DFT results

dissociation of adsorbed BH₃ into BH₂* and H* on Rh(111) bearing 1.3 hexafluoroacetylacetonate per nm², 1.57 nm² cell, hfac: hexafluoroacetylacetonate | optB88-vdW//rev-vdW-DF2 (remark: the same calculation in rev-vdW-DF2 missed its lab check on clean surfaces' barriers; the clean surface's cell may differ in width) | transition-state destabilisation relative to the clean surface, both energies referenced to the gas (positive = less stable): -0.02 eV
(CH₃)₃CNH₂(a) → CH₃C(CH₂)(CH₃)NH₂(a) + H(a) on Ru(0001) precovered with 1.3 1,5-COD/nm², 1.59 nm² cell, cod: 1,5-cyclooctadiene | rev-vdW-DF2 (remark: this method missed its lab check on clean surfaces' barriers; the clean surface's cell may differ in width) | transition-state destabilisation relative to the clean surface, both energies referenced to the gas (positive = less stable): 0.33 eV
the reaction Mo((CH3)3CN)2(N(CH3)2)2* → Mo((CH3)3CN)2(CH3NCH2)(N(CH3)2)* + H* on Mo(110) precovered with 9.1 CO per nm², 1.75 nm² cell | rev-vdW-DF2 (remark: this method missed its lab check on clean surfaces' barriers; it binds differently on the clean surface) | transition-state destabilisation relative to the clean surface, both energies referenced to the gas (positive = less stable): 3.51 eV
the reaction Ir(CH2CHCHCH2)(Cp)* + O* → Ir(CH2CHCCH2)(Cp)* + OH* on Ir(111) precovered with 7.4 O per nm², 1.61 nm² cell | rev-vdW-DF2 (remark: this method missed its lab check on clean surfaces' barriers; the barrier may be too high, as the path starts above the reactants' lowest state; a lower path, on which other bonds change too, may exist; the clean surface's cell may differ in width; the clean surface's value is doubtful) | transition-state destabilisation relative to the clean surface, both energies referenced to the gas (positive = less stable): 1.66 eV